First-principles data

Cu₄CaP₂ [R3̄m, no. 166] was studied in r²SCAN, where its volumetric mass density equals 5.74 g/cc, its E_hull (compound itself excluded from the hull) equals 38 meV atom⁻¹, its energy of cohesion equals 3.97 eV atom⁻¹ and its density of states at the Fermi level equals 0.19 per eV per atom. Experimentally, Mn2P2O7 (C2/m) has a density of 3.707 g/cm³. Within r2SCAN+U, thortveitite-type Mn₂P₂O₇ [C2/m, no. 12] is found to have a volumetric mass density of 3.71 g/cc and an E_hull (compound itself excluded from the hull) of -30 meV atom⁻¹. Within r2SCAN+rVV10, FeYI [P6₃/mmc, no. 194] is found to have a volumetric mass density of 5.71 g/cc, an energy of cohesion of 4.26 eV atom⁻¹ and a density of states at the Fermi level of 0.36 per eV per atom. U₂O₂Cl₅ [Cmmm, no. 65] was studied in r2SCAN+rVV10, where its volumetric mass density equals 4.75 g/cc, its E_hull (compound itself excluded from the hull) equals 18 meV atom⁻¹ and its energy of cohesion equals 5.28 eV atom⁻¹. Within r2SCAN+rVV10, ZrBiRbS₄ [P2/m, no. 10] is found to have a volumetric mass density of 4.06 g/cc, an E_hull (compound itself excluded from the hull) of 18 meV atom⁻¹ and an energy of cohesion of 4.40 eV atom⁻¹. Within r²SCAN, BiU₃N [Pm3̄m, no. 221] is found to have a volumetric mass density of 13.57 g/cc, an energy of cohesion of 5.26 eV atom⁻¹ and a density of states at the Fermi level of 1.708 per eV per atom. Y₂La₄O₉ [C2/m, no. 12] was studied in PBE, where its volumetric mass density equals 6.03 g/cc, its E_hull (compound itself excluded from the hull) equals 35 meV atom⁻¹ and its energy of cohesion equals 7.00 eV atom⁻¹. Within r²SCAN, TaO₅As [P4/n, no. 85] is found to have a volumetric mass density of 6.43 g/cc, an E_hull (compound itself excluded from the hull) of 6 meV atom⁻¹ and an energy of cohesion of 5.79 eV atom⁻¹. AlLu₃O₆ [Cmc2₁, no. 36] was studied in r²SCAN, where its volumetric mass density equals 8.74 g/cc, its E_hull (compound itself excluded from the hull) equals 30 meV atom⁻¹ and its energy of cohesion equals 7.07 eV atom⁻¹. Within r2SCAN+U, MnGe(BO3)2 [R-3] is found to have a volumetric mass density of 4.42 g/cc and an E_hull (compound itself excluded from the hull) of -13 meV atom⁻¹. Ir₃SbS₇ [R3, no. 146] was studied in r2SCAN+rVV10, where its volumetric mass density equals 7.82 g/cc and its energy of cohesion equals 4.75 eV atom⁻¹. RbNaFeO3 [Cmcm] was studied in r2SCAN+U, where its volumetric mass density equals 4.08 g/cc. Within PBE, PtK₂C₂ [P3̄m1, no. 164] is found to have a volumetric mass density of 4.02 g/cc, an E_hull (compound itself excluded from the hull) of -32 meV atom⁻¹ and an energy of cohesion of 4.70 eV atom⁻¹. Co₂Sr₂O₅ [Cc, no. 9] was studied in r²SCAN, where its volumetric mass density equals 5.13 g/cc and its energy of cohesion equals 5.09 eV atom⁻¹. MnNi₂Cl₆ [Pnnm, no. 58] was studied in r2SCAN+U+rVV10, where its volumetric mass density equals 3.57 g/cc and its E_hull (compound itself excluded from the hull) equals 48 meV atom⁻¹. Be₄Ni₂Co₃P [Cmmm, no. 65] was studied in r²SCAN, where its volumetric mass density equals 6.77 g/cc, its E_hull (compound itself excluded from the hull) equals 45 meV atom⁻¹, its energy of cohesion equals 4.58 eV atom⁻¹ and its density of states at the Fermi level equals 0.31 per eV per atom.